GaAlAs2 (space group P-4m2) in which Zn replaces 3.12% of the Ga atoms (3.4×10²⁰ cm⁻³), ordered alloy, periodic array of neutral dopants, at the undoped r2SCAN lattice, site symmetry -42m by r2SCAN meta-GGA (remark: not checked against measurements) => mean nearest-neighbor distance of Zn 2.446 Å, displacement of Zn from the lattice site 0.00 Å, mean nearest-neighbor distance of the replaced atom in the undoped host 2.460 Å
adsorbate-free Co(0001), C atom (bonded to 3 H and C; 3.8 Å above the adsorbate-free surface's top heavy atom) of intact adsorbed AlEt3, coverage 1.19 per nm² by r2SCAN ΔSCF on r2SCAN+rVV10 geometries (remark: its lab check passed, but had no case like this; partly dissociated, with a bond stretched by over 18%; at best metastable, as a reacted form is lower; the hole is probably overscreened in this small cell) => core-level C 1s binding energy (from the Fermi level, calibrated to one measured line) 284.42 eV
monoclinic HfO2(-111) hydroxylated to 2.3 bridged and 2.3 terminal OH groups/nm², surface Hf atom (bonded to 7 O; 1.5 Å below the adsorbate-free surface's top heavy atom) beside intact adsorbed Ti(OMe)4, coverage 0.76 per nm² by PBEsol ΔSCF on r2SCAN+rVV10 geometries (remark: its lab check passed, but had no case like this; its calibration, in a metal, may not carry over; a bond of the surface opens; less sure for a transition metal in a compound) => core-level Hf 4f7/2 binding energy (from the vacuum level of the adsorbate-free surface, calibrated to one measured line) 20.84 eV
GaAs in F-43m, ordered alloy with Sn on 1 of 8 Ga sites, neutral Ga7SnAs8 cell of symmetry F-43m, in tension along [111], other stresses relaxed by r2SCAN meta-GGA => volume change (at 1% tensile strain) 0.4 %, volume change (at 2.5% tensile strain) 1.1 %, volume change (at 5% tensile strain) 2.5 %, volume change (at 7.5% tensile strain) 4.1 %, volume change (at 10% tensile strain) 5.9 %, volume change (at 12.5% tensile strain) 7.7 %
amorphous SiO2 surface with an OH density of 4.1 nm⁻², etch step (*O)SiF3 + HF(g) + NH3(g) → *OH + NH3(g) + SiF4(g) (HF breaking the last Si-O back bond, with NH3 as the proton's relay; once the site has reacted with 1 HF), at a site where one Si atom starts bonded to F at 1.56, F at 1.57, F at 1.57, O at 1.59 Å, 1.45 nm² cell by r2SCAN+rVV10 (remark: one patch of a glass that a learned potential made; one site of one small amorphous model; the saddle covers only a later part of the step; the surface is metastable, as it has a lower form) => zero-point correction to the activation barrier (from the adsorbed state) -0.06 eV, zero-point correction to the transition-state energy (relative to the separated reactants) 0.13 eV
N-incorporated SiO2 on Si(001), Si atom (bonded to 1 F at 1.58 Å and 3 O at 1.61 Å; bonded to the added F; 5.7 Å into the amorphous SiO2 from the other interface) at a Si dangling bond (backed by three O) with added F (charge 0; 5.6 Å into the amorphous SiO2 from the interface) in a stack by HSE06 ΔSCF (remark: atoms' shifts narrowly missed their lab check; one small model of the interface; the frozen core made Si's shifts 12% too large in test molecules) => core-level Si 2p binding-energy shift (relative to the same atom without the defect) 1.03 eV
CoCl* on Al/Co-terminated CoAl(110) precovered with 6.6 H*/nm², 0.91 nm² cell by optB88-vdW//rev-vdW-DF2 (remark: the same calculation in rev-vdW-DF2 missed its lab check on clean surfaces; the program warned about an electronic state) => change in adsorption energy from the clean surface (positive if weaker) 0.13 eV
H/Ge(001)-(2×1), H-covered everywhere but the reaction site, reaction P(SiH3)3(g) → P(SiH3)2* + SiH3* (dissociative adsorption) at the two atoms of one dimer (bare Ge and bare Ge), 2.56 nm² cell by transition-state theory on RPBE//r2SCAN+rVV10 (remark: r2SCAN+rVV10 missed its lab check on barriers) => log10 of the rate of crossing the barrier in s⁻¹ (from the gas at 1 Torr, per free site, 300 °C) -3.7, log10 of the rate of crossing the barrier in s⁻¹ (from the gas at 1 Torr, per free site, 400 °C) -3.2, log10 of the rate of crossing the barrier in s⁻¹ (from the gas at 1 Torr, per free site, 500 °C) -2.7
monoclinic (P21/c) HfO2 with Mg on 3.12% of the cation sites and Ta on 6.25% of the cation sites, stress-free, one quasi-random Hf29Ta2MgO64 cell by HSE06 on r2SCAN+rVV10 geometries (remark: not checked against measurements) => calculated band gap (counting any defect levels) 5.21 eV
ZrN in Fm-3m, under a constant hydrostatic tension of 2 GPa, in tension along [111], other stresses relaxed, stress and strain counted from the hydrostatic state by r2SCAN meta-GGA (remark: past the first instability in r2SCAN) => true tensile stress (at 20% tensile strain) 60.1 GPa, true tensile stress (at 22.5% tensile strain) 66.0 GPa, true tensile stress (at 25% tensile strain) 71.4 GPa, true tensile stress (at 27.5% tensile strain) 76.1 GPa, true tensile stress (at 30% tensile strain) 80.3 GPa, true tensile stress (at 32.5% tensile strain) 83.9 GPa
(01-12) surface of InF3, reaction In* + 3 F* + NMe3(g) → In vacancy + InF3(NMe3)(g) at a top In atom (originally bonded to 6 F), 1.17 nm² cell by HSE06-D3(BJ)//r2SCAN+rVV10 (remark: not checked against measurements) => overall reaction energy per atom removed 3.18 eV
formation of [Zr(C4H4O4)(OH)2(H2O)2] from [Zr(OH)4(H2O)2] and C4H6O4 in aqueous solution with release of 2 H2O, ligand, in any protonation state: succinate by LC-ωPBE-D3(BJ)/SMD//B3LYP-D4 with no outer waters (remark: not checked against measurements, and ωB97M-V/SMD's mean absolute error on binding constants is 9.3 log units) => log10 of the equilibrium constant at 25 °C 7.6